Calculations on charge-compensated Er-doped tetragonal ZrO₂ (P42/nmc) with Er on 18.8% of cation sites and vacancies on 4.69% of O sites (fully relaxed Zr₂₆Er₆O₆₁ supercell, one special quasi-random structure) with HSE06 hybrid DFT (remark: the same calculation in r2SCAN+rVV10 missed its lab check; the tetragonal cell is distorted, and is tetragonal only on average; nearer to cubic than to tetragonal) yield an average low-frequency dielectric constant at constant strain of 30.5, a lowest eigenvalue of the clamped static dielectric tensor of 28.0, a median principal value of the static relative permittivity tensor, constant strain of 30.6 and a maximum principal value of the clamped static dielectric tensor (constant strain) of 32.9.
Calculations on charge-compensated Pb-doped tetragonal HfO₂ (P42/nmc) with Pb on 3.12% of cation sites and vacancies on 1.56% of O sites (fully relaxed Hf₃₁PbO₆₃ supercell, one special quasi-random structure) with DFT (PBEsol) (remark: the same calculation in r2SCAN+rVV10 missed its lab check; the tetragonal cell is distorted, and is tetragonal only on average) yield an average low-frequency dielectric constant at constant strain of 29.8, a lowest eigenvalue of the clamped static dielectric tensor of 24.2, a median principal value of the static relative permittivity tensor, constant strain of 32.0 and a maximum principal value of the clamped static dielectric tensor (constant strain) of 33.2.
With r2SCAN+rVV10, we obtain for monoclinic (P21/c) HfO2 with Ti on 6.25% of the cation sites (clamped to the polar phase's (111) plane at -3% biaxial strain, in its own lowest orientation, one quasi-random Hf30Ti2O64 cell) (remark: not checked against measurements; the monoclinic phase is strongly distorted) an average low-frequency dielectric constant at constant strain of 21.2, a static out-of-plane κ at fixed strain, long axis ≈55° and twofold axis ≈55° from the film normal, normal within its acute angle of 19.5, a one third of the trace of the optical dielectric tensor of 4.68, a lowest eigenvalue of the clamped static dielectric tensor of 14.9, a median principal value of the static relative permittivity tensor, constant strain of 20.0 and a maximum principal value of the clamped static dielectric tensor (constant strain) of 28.7.
With DFT-LDA, we obtain for m-phase HfO₂ (P21/c) containing aluminum at 3.12% and niobium at 3.12% of all cations (fully relaxed Hf₃₀AlNbO₆₄ supercell, one special quasi-random structure) an average low-frequency dielectric constant at constant strain of 17.9, a lowest eigenvalue of the clamped static dielectric tensor of 14.6, a median principal value of the static relative permittivity tensor, constant strain of 18.6 and a maximum principal value of the clamped static dielectric tensor (constant strain) of 20.5.
Calculations on the monoclinic polymorph of HfO₂ (space group P21/c) (in-plane cell vectors of the polar phase's (001) plane scaled by +2% biaxial strain, own orientation of lowest energy) with r2SCAN meta-GGA (remark: not checked against measurements) yield an average low-frequency dielectric constant at constant strain of 17.6, a clamped static ε_⊥ with the long axis and the twofold axis in-plane of 20.2, a one third of the trace of the optical dielectric tensor of 4.54, a lowest eigenvalue of the clamped static dielectric tensor of 14.8, a median principal value of the static relative permittivity tensor, constant strain of 17.9 and a maximum principal value of the clamped static dielectric tensor (constant strain) of 20.2.
With DFT (PBEsol), we obtain for m-phase ZrO₂ (P21/c), Ge dopant at 3.12% of cation sites, non-charge-compensated O vacancies at 3.12% of O sites (fully relaxed Zr₃₁GeO₆₂ supercell, one special quasi-random structure) (remark: not checked against measurements) an average low-frequency dielectric constant at constant strain of 20.6, a one third of the trace of the optical dielectric tensor of 5.59, a lowest eigenvalue of the clamped static dielectric tensor of 17.2, a median principal value of the static relative permittivity tensor, constant strain of 21.2 and a maximum principal value of the clamped static dielectric tensor (constant strain) of 23.3.
With r2SCAN+rVV10, we obtain for monoclinic ZrO₂, space group P21/c, doped with gadolinium (6.25% of cation sites) and containing 1.56% compensating oxygen vacancies (+1% biaxial strain relative to the polar phase's (111) plane, lowest-energy orientation for this phase, one Zr₃₀Gd₂O₆₃ SQS cell) (remark: not checked against measurements) an average low-frequency dielectric constant at constant strain of 21.1, a clamped static out-of-plane κ for a long axis about 55° and a 2-fold axis about 55° to the film normal, the normal lying in the obtuse angle of 22.1, a one third of the trace of the optical dielectric tensor of 4.98, a lowest eigenvalue of the clamped static dielectric tensor of 19.0, a median principal value of the static relative permittivity tensor, constant strain of 21.6 and a maximum principal value of the clamped static dielectric tensor (constant strain) of 22.6.
Calculations on tetragonal (P42/nmc) Hf0.5Zr0.5O2 with Lu on 12.5% of the cation sites and Ta on 12.5% of the cation sites (stress-free, one quasi-random Hf12Zr12Lu4Ta4O64 cell) with r2SCAN meta-GGA (remark: the same calculation in r2SCAN+rVV10 missed its lab check) yield an average low-frequency dielectric constant at constant strain of 46.5, a lowest eigenvalue of the clamped static dielectric tensor of 21.3, a median principal value of the static relative permittivity tensor, constant strain of 48.3 and a maximum principal value of the clamped static dielectric tensor (constant strain) of 69.7.
With r2SCAN+rVV10 with PBEsol's Born charges and ε∞, we obtain for rutile TiO2 with 4 In for Ti and 4 Ta for Ti in 8 formula units (lowest arrangement found, stress-free, space group P-421m, the ideal rutile cell's axes a ≤ b, single domain at 0 K and fixed strain) (remark: this method missed its lab check; undoped rutile TiO2 comes out much too soft) a mean static dielectric constant ε_0 of 28.1, a static dielectric tensor component ε_aa of 31.9, a static dielectric constant along b of 31.9 and a total (ionic + electronic) dielectric constant in the c direction of 20.5.
With r2SCAN+rVV10, we obtain for monoclinic Hf₀.₅Zr₀.₅O₂, space group P21/c, doped with gallium (6.25% of cation sites) and containing 1.56% compensating oxygen vacancies (+1% biaxial strain relative to the polar phase's (001) plane, lowest-energy orientation for this phase, one Hf₁₅Zr₁₅Ga₂O₆₃ SQS cell) (remark: not checked against measurements) an average low-frequency dielectric constant at constant strain of 18.3, a clamped static ε_⊥ with the long axis and the twofold axis in-plane of 20.8, a one third of the trace of the optical dielectric tensor of 4.65, a lowest eigenvalue of the clamped static dielectric tensor of 15.3, a median principal value of the static relative permittivity tensor, constant strain of 18.6 and a maximum principal value of the clamped static dielectric tensor (constant strain) of 20.9.
With r2SCAN meta-GGA, we obtain for vacancy-compensated Zn-doped Pca2₁ ZrO₂, Zn on 3.12% of cation sites and vacancies on 1.56% of O sites ((001) growth plane, -2% biaxial strain, disorder represented by a single quasi-random Zr₃₁ZnO₆₃ supercell) (remark: not checked against measurements) an average low-frequency dielectric constant at constant strain of 24.8, a clamped out-of-plane dielectric constant of the film (static) of 29.0, a one third of the trace of the optical dielectric tensor of 5.00, a clamped static relative permittivity along a (long axis) of 20.5, an ε_b at fixed strain (static) of 24.8 and a κ along the polar axis c (static, fixed strain) of 29.0.
Calculations on charge-compensated Gd-doped tetragonal Hf₀.₅Zr₀.₅O₂ (P42/nmc) with Gd on 12.5% of cation sites and vacancies on 3.12% of O sites (+2% biaxial strain relative to the polar phase's (001) plane, lowest-energy orientation for this phase, one Hf₁₄Zr₁₄Gd₄O₆₂ SQS cell) with DFT-LDA (remark: the same calculation in r2SCAN+rVV10 missed its lab check; the tetragonal cell is distorted, and is tetragonal only on average) yield an average low-frequency dielectric constant at constant strain of 31.4, a static ε_zz at fixed strain, z along the film normal and the fourfold axis normal to z of 29.5, a lowest eigenvalue of the clamped static dielectric tensor of 26.0, a median principal value of the static relative permittivity tensor, constant strain of 29.5 and a maximum principal value of the clamped static dielectric tensor (constant strain) of 38.7.